Computed values

amorphous In2O3, O atom (bonded to 4 In; 2.75 Å from the defect) at interstitial H (charge -1; as H on metal; nearest metals In at 1.8 Å, In at 1.9 Å, In at 2.8 Å, In at 2.9 Å and In at 3.5 Å)
functional: LAK on r2SCAN geometries
remark: such values missed their lab check; a learned potential made the glass; usually not the lowest form at this charge
¹⁷O quadrupole coupling C_Q (eQV_zz/h): -1.32 MHz

gaseous YCp2, name: bis(cyclopentadienyl)yttrium
functional: binary-encounter-Bethe (BEB) theory on Hartree-Fock orbitals with an ωB97M-V threshold
remark: not checked against measurements; Hartree-Fock's electronic state may differ from DFT's
electron-impact ionization rate constant (Maxwellian EEDF, Te = 2 eV): 5.9e-15 m³/s
electron-impact ionization rate constant (Maxwellian EEDF, Te = 3 eV): 2e-14 m³/s
electron-impact ionization rate constant (Maxwellian EEDF, Te = 5 eV): 6.9e-14 m³/s
electron-impact ionization rate constant (Maxwellian EEDF, Te = 10 eV): 2.4e-13 m³/s

tetragonal strontium niobium oxide (Sr2Nb5O9) (P4/mmm), r2SCAN structure
functional: r2SCAN + spin-orbit coupling + Boltzmann transport with a constant relaxation time
remark: the same calculation in r2SCAN missed its lab check on Hall coefficients for a constant mean free path; so anisotropic that a polycrystal's value can lie far from the mean
ordinary low-field Hall coefficient RH for B ∥ a at 295 K (negative for electrons): -6.43 ×10⁻¹⁰ m³/C
low-field ordinary Hall coeff. (295 K, B ∥ c, n-type negative): -2.94 ×10⁻¹⁰ m³/C
direction-averaged initial slope dρ_H/dB of the ordinary Hall resistivity at 295 K (negative if electron-like): -5.27 ×10⁻¹⁰ m³/C

surface decomposition of SiCl2I* to SiClI* + Cl* on the Si termination of TaSi2(10-12)
functional: harmonic transition-state theory on r2SCAN+rVV10//rev-vdW-DF2
remark: the same calculation in rev-vdW-DF2 missed its lab check on barriers
log10(kf/s⁻¹) at 200 °C: 9.9
log10(kf/s⁻¹) at 300 °C: 10.3
log10(kf/s⁻¹) at 400 °C: 10.6
log10 of the backward rate constant in site⁻¹ s⁻¹ at 300 °C and unit coverages: 8.2

bare (111)-oriented copper surface, C atom (bonded to 3 H and C; one of 2 alike) of intact adsorbed iPrOH, coverage 1.14 per nm²
functional: RPBE ΔSCF on r2SCAN+rVV10 geometries
remark: the hole is probably overscreened in this small cell
EB(C 1s) (EF = 0, calibrated to one experimental line): 284.93 eV

low-density amorphous InGaZnO4 (5.53 g/cm³), O atom (neighbours Ga at 1.92 Å (which has 4 O), Zn at 1.97 Å (4 O), Zn at 2.01 Å (4 O), In at 2.26 Å (6 O); 2.45 Å from the defect) at an O vacancy holding one H (charge -1; as H on metal; the missing O was bonded to 1 In and 2 Zn; nearest metals Zn at 1.2 Å, In at 1.9 Å, Zn at 2.1 Å, Ga at 3.1 Å and Zn at 3.7 Å)
functional: r²SCAN
remark: not checked against measurements; a learned potential made the glass; metals trap two of the electrons, and in HSE06 such forms are almost never as stable as charge +1; includes a lasting rearrangement of the glass; without the cell's charged background, about 0.2 eV higher per unit of positive charge; with the core hole its sign may differ
initial-state O 1s core-level binding energy shift relative to the O average in the defect-free film: -0.27 eV
initial-state O 1s core-level shift (CLS) from the same atom's binding energy in the pristine structure: -0.76 eV

amorphous In-Ga-Zn oxide (In:Ga:Zn = 1:2:1), In atom (neighbours O at 2.18, 2.19, 2.19, 2.22, 2.23 and 2.23 Å; nearest metal Ga at 3.12 Å; 3.92 Å from the defect) at an O vacancy holding one H (charge 0; as H on metal; the missing O was bonded to 1 In and 2 Ga; nearest metals In at 1.5 Å, Ga at 1.8 Å, Zn at 2.3 Å, Ga at 2.8 Å and Zn at 3.7 Å)
functional: r²SCAN
remark: a learned potential made the glass; this form is never the stable one in HSE06
s-orbital spin population in the atom's PAW sphere: -0.001 electrons
p component of the local spin magnetization in the PAW sphere: -0.001 electrons
spin-up minus spin-down d occupation in the atom's PAW sphere: 0.000 electrons

(100)-oriented Si0.5Ge0.5 with a 2×1 surface whose dimer atoms each carry one H, etch step (*Si)Si(OH)3 + H2O(g) + H2O(g) → *SiH + H2O(g) + Si(OH)4(g) (H2O breaking the last Si-Si back bond, with a second H2O as the proton's relay; once the site has reacted with 2 H2O), at the Si that starts bonded to O at 1.63, O at 1.64, O at 1.65 and Si at 2.36 Å, whose 2.36 Å bond breaks, 1.22 nm² cell
functional: transition-state theory on HSE06-D3(BJ)//r2SCAN+rVV10 with a CCSD(T) cluster correction
remark: r2SCAN+rVV10 missed its lab check on barriers; one random arrangement of the alloy
common logarithm of the rate coefficient in s⁻¹ for crossing the barrier from the adsorbed state at 25 °C: -5.9
common logarithm of the rate coefficient in s⁻¹ for crossing the barrier from the adsorbed state at 250 °C: 1.9
common logarithm of the rate coefficient in s⁻¹ for crossing the barrier from the adsorbed state at 600 °C: 6.0